{"compound": "chalcopyrite CdGeAs₂", "system": "+1.5% equibiaxial strain in (110)", "method": "PET-OMat-S (machine-learned potential)", "energy relative to the unstrained cell [meV/atom]": 3.574, "mean in-plane stress, positive in tension [GPa]": 1.415}
{"compound": "CrMnAl", "space_group": "I4mm", "method": "PBEsol", "elastic constant C13 [GPa]": 147.8, "elastic constant C33 [GPa]": 310.0, "elastic constant C44 [GPa]": 154.9, "Poisson's ratio (Hill average)": 0.230, "longitudinal speed of sound in a polycrystal [km/s]": 7.948, "transverse speed of sound in a polycrystal [km/s]": 4.707}
{"compound": "perovskite MgGeO₃", "space_group": "Pnma", "method": "SG4", "median energy of the optical transitions [eV]": 10.06}
{"compound": "Lu₄Te₃S₄", "space_group": "C2/m", "method": "HSE06", "calculated band gap [eV]": 2.07}